Simulation summary

Sr2Pd2Si (C2/c); r²SCAN+rVV10; formation energy: -0.69 eV/atom
Ni (Fm-3m), no spin; r2SCAN meta-GGA; formation energy: 0.12 eV/atom
Nb48Si15Sb (No. 1); r2SCAN meta-GGA; formation energy: -0.46 eV/atom
AgPd2F5 (No. 12); r2SCAN meta-GGA; formation energy: -1.30 eV/atom